Simulation summary

LiYSiO$_{4}$ in No. 14, holes
functional: HSE06+SOC
peak relaxation-time-normalized power factor at 600 K: 12 ×10¹⁰ W/(m K² s)
peak relaxation-time-normalized power factor at 900 K: 15 ×10¹⁰ W/(m K² s)

Ta$_{2}$NiSe$_{7}$ in No. 12, electrons
functional: HSE06+SOC
peak relaxation-time-normalized power factor at 300 K: 1.9 ×10¹⁰ W/(m K² s)
peak relaxation-time-normalized power factor at 600 K: 4.9 ×10¹⁰ W/(m K² s)

CsCa(N3)3·H2O in P-1, holes
functional: r2SCAN+SOC
remark: The holes are so heavy that they may hop rather than move in bands, which the calculation assumes
peak relaxation-time-normalized power factor at 600 K: 7.1 ×10¹⁰ W/(m K² s)
peak relaxation-time-normalized power factor at 900 K: 8.2 ×10¹⁰ W/(m K² s)

SnAs4Te7 in P-3m1, electrons
functional: HSE06+SOC
peak relaxation-time-normalized power factor at 300 K: 13 ×10¹⁰ W/(m K² s)

ordered W$_{0.25}$Mo$_{0.75}$Se$_{2}$ in No. 187, holes
functional: r2SCAN+SOC
remark: The undoped crystal's own electrons and holes change the coefficient by 10 μV/K or more up to 10¹⁸ per cm³ at 900 K, and the second set's often at heavier doping and lower temperature too. Those values hang on the gap, and on giving electrons and holes the same relaxation time. r2SCAN usually makes a gap too narrow
peak relaxation-time-normalized power factor at 300 K: 4.5 ×10¹⁰ W/(m K² s)
peak relaxation-time-normalized power factor at 600 K: 14 ×10¹⁰ W/(m K² s)
peak relaxation-time-normalized power factor at 900 K: 28 ×10¹⁰ W/(m K² s)

SrSn4Te5 in Immm, holes
functional: HSE06+SOC
largest ratio of power factor to scattering time at 300 K with a thermopower of at least 100 μV/K in magnitude: 9.1 ×10¹⁰ W/(m K² s)

rhombohedral Sb2Se3 in R-3m, electrons
functional: HSE06+SOC
peak relaxation-time-normalized power factor at 300 K: 2.4 ×10¹⁰ W/(m K² s)
peak relaxation-time-normalized power factor at 600 K: 13 ×10¹⁰ W/(m K² s)
peak relaxation-time-normalized power factor at 900 K: 36 ×10¹⁰ W/(m K² s)

cesium hypophosphite in No. 62, holes
functional: HSE06+SOC
remark: The holes are so heavy that they may hop rather than move in bands, which the calculation assumes
peak relaxation-time-normalized power factor at 600 K: 13 ×10¹⁰ W/(m K² s)
peak relaxation-time-normalized power factor at 900 K: 13 ×10¹⁰ W/(m K² s)